r2SCAN meta-GGA predicts that Zr3Cd2B4 (P-3m1, trigonal) has a formation enthalpy of -0.72 eV atom⁻¹.